DFT results

Crystal & System & Method & Remark & Result \\
\hline
O_i near the SiO2/4H-SiC(11-20) interface & 1.7 Å into the 4H-SiC from interface 2, bonded to 3 Si at charge +2, bonded to 1 C + 1 Si at charge -2 & TASK & one site in one model; a metastable level in HSE06; includes a wider rearrangement of the stack; the defect moves or rebonds away from this site; the same calculation in HSE06 missed its lab check & thermodynamic transition level ε(+1/0) relative to the 4H-SiC valence band maximum 0.32 eV \\
a C vacancy near the interface of Al2O3 on 4H-SiC(0001) & 1.4 Å into the 4H-SiC from interface 1, the Si face, (0001), of 4H-SiC against Al2O3, at a site bonded to 4 Si & HISS & one site in one model; a metastable level in HSE06; the defect moves or rebonds away from this site; the same calculation in HSE06 missed its lab check & thermodynamic transition level ε(+2/+1) relative to the 4H-SiC valence band maximum 2.48 eV; thermodynamic transition level ε(+1/0) relative to the 4H-SiC valence band maximum 2.37 eV \\